{"compound": "c-Si", "system": "pair made of a substitutional tin atom and a substitutional selenium atom (Sn_Si–Se_Si), total spin moment of 0 μB in the +2 charge state and 1 μB in the +1 charge state", "method": "r2SCAN", "remark": "such barriers missed their lab check, and real ones can be far lower", "Marcus-theory energy barrier to electron capture, initial charge +2 [eV]": 1.65, "hole capture barrier Eb (classical, CCD, initial charge state q = +1) [eV]": 0.38, "Marcus barrier for valence-band hole capture by the +1 charge state [eV]": 0.49}
{"compound": "alpha-Al2O3", "space_group": "No. 167", "system": "arsenic on the aluminum site (As_Al), total spin moment of 0 μB in the -2 charge state and 1 μB in the -3 charge state", "method": "r2SCAN", "remark": "one charge is never the lowest (negative U); from an extrapolated curve; such barriers missed their lab check, and real ones can be far lower", "Marcus-theory energy barrier to electron capture, initial charge -2 [eV]": 0.38}